{"formula": "β-Si3N4(0001) with 6.0 NH2 and 6.0 NH per nm²", "case": "reaction N-Al(NH2)(OiPr)* + NH3 → N-Al(NH2)2* + iPrOH (co-reactant's ligand exchange; following N-H* + AlMe2(OiPr) → N-AlMe(OiPr)* + CH4 and then N-AlMe(OiPr)* + NH3 → N-Al(NH2)(OiPr)* + CH4; the grafted Al is bonded to one N and two NH2 of the surface), 1.50 nm² cell", "xc": "r²SCAN+rVV10", "remark": "this method missed its lab check on barriers; other bonds change too", "E(TS) − E(adsorbed reactants) [eV]": 1.64}
{"formula": "hydroxylated β-Ga₂O₃(010) at a terminal OH coverage of 5.8 nm⁻² and a bridging OH coverage of 5.8 nm⁻²", "case": "surface Ga atom (bonded to 5 O, and to Br of the adsorbate; 1.7 Å below the adsorbate-free surface's top heavy atom) beside reacted HBr (split into Br (on Ga) and H (on O)), adsorbate coverage of 0.73 per nm²", "xc": "r²SCAN ΔSCF on r²SCAN+rVV10 geometries", "remark": "its lab check passed, but had no case like this; its calibration, in a metal, may not carry over; other products may be lower", "Ga 2p3/2 binding energy (referenced to the vacuum level of the adsorbate-free surface, calibrated to one measured line) [eV]": 1122.50}
{"formula": "zircon (ZrSiO₄)", "case": "Y-La pair (Y_{Zr}–La_{Zr}), lowest formation energy configuration for each q", "xc": "DD-r²SCAN", "remark": "not checked against measurements", "V_rel (q = 0) [Å³]": 26.8}
{"formula": "hexafluoroacetylacetone (enol) adsorbed on hydroxylated wurtzite ZnO(0001), with 5.6 bridging OH per nm²", "case": "molecular adsorbate, areal density 0.92 nm⁻²", "xc": "ωB97M-V//r²SCAN+rVV10", "remark": "not checked against measurements; the slab has an unscreened polarization field; a bond of the surface opens", "binding energy to the surface (negative if bound) [eV]": -2.63}
{"formula": "cleavage of the Si–O bond by NH₃ in water for the Si(OSiH₃)₃-OH cluster model of SiO₂", "case": "extra explicit waters: 3, etchant: 1 M, mechanism: associative", "xc": "ωB97M-V/C-PCM//B3LYP-D4", "remark": "this method missed its lab check", "free energy of activation ΔG_act (25 °C, max. rise from reactants or any prior minimum) [kJ mol⁻¹]": 140.7, "log10 of the Eyring rate constant per bond (s⁻¹) at 25 °C and 1 M etchant": -11.8}
{"formula": "chlorine substituting for oxygen in amorphous indium zinc oxide with In:Zn = 1:5", "case": "per-site values, averaged", "xc": "DFT (r2SCAN)", "remark": "a learned potential made the glass; not checked against measurements; some sites trap no further electrons; some of its traps are shallow in r2SCAN, and may ionise in a larger cell", "(+1/-1) transition level below the conduction band [eV]": -1.37}
{"formula": "CaTiO₃ in the perovskite structure with 4 Bi and 4 Sc substituting for Ca and Ti, respectively, per 8 f.u.", "case": "Cc structure, single quasi-random supercell, no applied stress, pseudo-cubic axes a, b, c from shortest to longest", "xc": "DFT (PBEsol)", "remark": "not checked against measurements", "length of lattice vector a [Å]": 3.942, "b-axis lattice constant [Å]": 3.942, "c lattice parameter [Å]": 3.961, "V_f.u. [Å³]": 61.53}
{"formula": "hydroxylated TiO₂ (anatase) (001), terminal OH density 4.7/nm²", "case": "band of the bend of OH bonded to Ti (mixed with the torsion of OH bonded to Ti; the highest in wavenumber of 4 such; 2 modes per cell), 1.3 nm² per periodic cell", "xc": "r²SCAN+rVV10", "remark": "such values missed their lab check in r2SCAN+rVV10; the real surface's full reconstruction is left out", "harmonic wave number of the lowest-energy mode in the band [1/cm]": 981, "harmonic vibrational frequency of the band's highest mode [1/cm]": 990}
{"formula": "Mg3CdTe4", "sg": "P-43m", "case": "interstitial N, an ordered alloy", "xc": "r²SCAN+rVV10 with HSE06 band edges", "remark": "a lower state may be missing; spin-orbit coupling matters here, and is left out; a charge may not be stable; an unsure finite-size correction; the host's gap may be too narrow", "(-1/-3) transition level above the valence band [eV]": 2.65, "(-1/-3) transition level below the conduction band [eV]": 0.11}
{"formula": "a-InGaO (In:Ga = 1:2)", "case": "In atom (with a share of the trapped electrons; neighbours O at 2.19, 2.20, 2.23, 2.27 and 2.29 Å; nearest metal In at 2.83 Å; 2.08 Å from the defect) at an O vacancy holding one H (charge -1; as H on metal; the missing O was bonded to 2 In and 2 Ga; nearest metals In at 1.8 Å, Ga at 2.0 Å, In at 2.1 Å, Ga at 2.5 Å and Ga at 3.7 Å)", "xc": "r²SCAN ΔSCF", "remark": "not checked against measurements; a learned potential made the glass; metals trap two of the electrons, and in HSE06 such forms are almost never as stable as charge +1; without the cell's charged background, about 0.2 eV higher per unit of positive charge", "In 3d XPS binding energy shift vs. the mean over In atoms in the defect-free film [eV]": -0.62}
{"formula": "wurtzite GaN co-doped with Ca (16.7% of cation sites) and Sn (16.7% of cation sites)", "case": "cell relaxed to zero stress, single Ga₃₂Ca₈Sn₈N₄₈ SQS, all units switched together via the layered hexagonal phase", "xc": "DFT (PBEsol)", "remark": "the same calculation in r2SCAN+rVV10 missed its lab check; real films switch at far lower fields", "homogeneous-switching coercive field from the path's steepest slope, forward [MV/cm]": 29.1, "theoretical intrinsic coercivity from the steepest slope of the polarization-reversal path, backward [MV/cm]": 27.9}
{"formula": "reaction WO2Cl2(g) + 1/2 CH3OH(g) → W(s) + 1/2 CO(g) + O2(g) + 2 HCl(g)", "xc": "ωB97M-V with measured sublimation enthalpies", "remark": "this method missed its lab check", "heat of reaction at 298 K (ΔH) [eV]": 5.23}